First-principles data

ωB97M-V/C-PCM//B3LYP-D4 predicts that the aqueous cleavage of the W-O bond of WO2(OH)-OWO2OH (a cluster model of WO3) by OH⁻ (6 further explicit waters, etchant at 1 mol/L, hydrolysis) (remark: this method missed its lab check; the metal has fewer neighbors than in many solids, so may react far more easily than its film; the metal may hold too few waters; ωB97M-V's barriers on metals are below measured ones; forms with a further bridge, which can be much lower, were left out) has a ΔG‡ at 25 °C (maximum rise in G from the reactants or any prior minimum) of 14.4 kJ/mol and a common logarithm of the transition-state theory (TST) rate per bond per second in 1 molar etchant at 25 °C of 10.3.
PBE0-D3(BJ)/SMD//B3LYP-D4 gives the aqueous cleavage of the Al-F bond of [AlF(H2O)4-F]⁺ by F⁻ (3 extra explicit H2O, [etchant] = 1 M, incoming ligand coordinates to the metal first) (remark: this method missed its lab check; ωB97M-V's barriers on metals are below measured ones) a ΔG‡ at 25 °C (maximum rise in G from the reactants or any prior minimum) of 58.4 kJ/mol and a common logarithm of the transition-state theory (TST) rate per bond per second in 1 molar etchant at 25 °C of 2.6.
LC-ωPBE-D3(BJ)/SMD//B3LYP-D4 predicts that the aqueous cleavage of the Si-P bond of SiH2(OH)-PH2 (a cluster model of phosphorus-doped silicon) by water (3 further explicit waters, in pure water, associative path) (remark: this method missed its lab check) has a ΔG‡ at 25 °C (maximum rise in G from the reactants or any prior minimum) of 96.6 kJ/mol and a log10 k (Eyring, per bond, k in s⁻¹, 25 °C, pure water) of -4.1.
ωB97M-V/SMD//B3LYP-D4 gives Si–N bond cleavage by HF at Si(OH)2-NH in the Si(OH)2NH(SiH2NH) ring (silicon nitride cluster model) in aqueous solution (extra explicit waters: 3, etchant: 1 M, mechanism: associative, path: alternative to the lowest found) (remark: this method missed its lab check; ωB97M-V's Si-N barriers are far below those from measured etch rates) a ΔG‡ at 25 °C (maximum rise in G from the reactants or any prior minimum) of 25.6 kJ/mol.
LC-ωPBE-D3(BJ)/SMD//B3LYP-D4 predicts that Ge–Ge bond scission by HF2⁻ in water for the germanium model cluster GeH2F–GeH3 (3 additional explicit waters, etchant concentration 1 mol/L, direct mechanism with no adduct formation, alternative to the lowest-energy path located) (remark: this method missed its lab check; ωB97M-V's barriers for Ge and SiGe are far above those from measured etch rates) has a ΔG‡ at 25 °C (maximum rise in G from the reactants or any prior minimum) of 153.6 kJ/mol.
ωB97M-V/SMD//B3LYP-D4 predicts that the scission of the Si-N bond of Si(NH2)3-NHSiH3 (a Si3N4 model cluster) by H2PO4⁻ in aqueous solution (3 added explicit waters, c(etchant) = 1 mol/L, along the associative path) (remark: this method missed its lab check; probably overstates the barrier, as another protonated group would leave first; ωB97M-V's Si-N barriers are far below those from measured etch rates) has a Gibbs free energy of activation ΔG‡ at 25 °C for the greatest climb from the reactants or any previously reached minimum (whether or not on the path) of 45.2 kJ/mol and a common logarithm of the transition-state theory (TST) rate per bond per second in 1 molar etchant at 25 °C of 4.9.
ωB97M-V/SMD//B3LYP-D4 gives Si-N bond scission by aqueous H3PO4 in Si(NH2)2F-NHSiH3 (a model cluster for Si3N4) (1 further explicit water, etchant at 1 mol/L, an alternative to the lowest path found, associative path) (remark: this method missed its lab check; ωB97M-V's Si-N barriers are far below those from measured etch rates) a ΔG‡ at 25 °C (maximum rise in G from the reactants or any prior minimum) of 42.5 kJ/mol.
PBE0-D3(BJ)/SMD//B3LYP-D4 predicts that the splitting of Y(OH)2(H2O)-OY(OH)2(H2O) (Y2O3 model cluster) at the Y–O bond by H2O2 (its O–O bond remaining unbroken) under aqueous conditions (3 extra explicit H2O, [etchant] = 1 M, incoming ligand coordinates to the metal first) (remark: this method missed its lab check; the metal has fewer neighbors than in many solids, so may react far more easily than its film; the metal may hold too few waters; ωB97M-V's barriers on metals are below measured ones; forms with a further bridge, which can be much lower, were left out) has a ΔG‡ at 25 °C (maximum rise in G from the reactants or any prior minimum) of 43.7 kJ/mol and a common logarithm of the transition-state theory (TST) rate per bond per second in 1 molar etchant at 25 °C of 5.1.
LC-ωPBE-D3(BJ)/SMD//B3LYP-D4 gives the aqueous Si(OH)3-F + H2O reaction (Si–F cleavage assisted by HF) (extra explicit waters: 3, etchant: 1 M, mechanism: associative, path: alternative to the lowest found) (remark: this method missed its lab check) a ΔG‡ at 25 °C (maximum rise in G from the reactants or any prior minimum) of 79.6 kJ/mol.
r2SCAN-D4/SMD//B3LYP-D4 predicts that Si–O scission by H3PO4(aq) in [Si(OH)3-OB(OH)3]⁻ (borosilicate glass model) (3 added explicit waters, c(etchant) = 1 mol/L, along the associative path) (remark: this method missed its lab check) has a ΔG‡ at 25 °C (maximum rise in G from the reactants or any prior minimum) of 57.5 kJ/mol and a common logarithm of the transition-state theory (TST) rate per bond per second in 1 molar etchant at 25 °C of 2.7.
ωB97M-V/SMD//B3LYP-D4 predicts that Si-O acid hydrolysis of Si(NHSiH3)2(OH)-OSiH3 (SiON cluster model) by H3O⁺(aq) (extra explicit waters: 3, etchant: 1 M, mechanism: associative, path: alternative to the lowest found) (remark: this method missed its lab check) has a ΔG‡ at 25 °C (maximum rise in G from the reactants or any prior minimum) of 74.1 kJ/mol.
r2SCAN-D4/SMD//B3LYP-D4 gives the Ti-N bond-breaking reaction in wet etching of an oxidized titanium nitride surface (modeled as the cluster Ti(OH)3-NHTi(OH)3) by aqueous H2SO4 (+3 explicit H2O, 1 M etchant in already associated form, alternative to the lowest route found, entering ligand binds the metal first) (remark: this method missed its lab check; the metal has fewer neighbors than in many solids, so may react far more easily than its film; the metal may hold too few waters; ωB97M-V's barriers on metals are below measured ones; forms with a further bridge, which can be much lower, were left out) a ΔG‡ at 25 °C (maximum rise in G from the reactants or any prior minimum) of 46.4 kJ/mol.